| Compound | Symmetry | Functional | Calculated bandgap energy [eV] |
|---|---|---|---|
| tetragonal TiVC | I4_1md | HSE06 hybrid DFT | 0.00 |